Computed values

SnS-structured monolayer GeS, in a form with the polar displacement turned along the zigzag axis, on the polar form's lattice by r2SCAN meta-GGA (remark: not checked against measurements) → energy relative to the polar form 971.71 meV per 4-atom cell